DFT results

## ordered Na0.5Li0.5TaO3 in P4/mmm
RPBE results
remark: doubtful: it includes the strain energy of another functional's geometry
energy of formation: -2.42 eV/atom

## Ga3Al3N5Sb in Cm
WC results
remark: doubtful: it includes the strain energy of another functional's geometry
energy of formation: -0.49 eV/atom

## CoTiNiAl in Pmmm
PET-OMat-S (machine-learned potential) results
volume: 12.6 Å³/atom

## BaSe2 in I4/mmm
PBE0@PBE results
computed smallest direct gap: 2.694 eV

## PbGeSi in Imma
GGA-PBEsol results
volume: 27.1 Å³/atom

## Fe4CoNi3 in I4/mmm
GGA-PBEsol results
lattice constant a: 4.962 Å
lattice constant c: 6.977 Å
density: 8.863 g/cm³
mean distance to the nearest neighbour: 2.474 Å
shortest distance from Ni to its first shell of neighbours: 2.474 Å
longest distance from Ni to its first shell of neighbours: 2.481 Å

## ordered LaTa0.5Nb0.5O4 in P2
r²SCAN results
computed band gap: 3.96 eV

## MgSiAs2 in Pna21
GGA-PBEsol results
mean electron mass: 0.37 m_e